Simulation summary

DFT-r2SCAN run on GaAl3P4 (space group P-43m), interstitial Zn, an ordered alloy (remark: the guest may have taken a host atom's site) finished: nearest-neighbour Zn–P distance, charge state 0 = 2.23 angstrom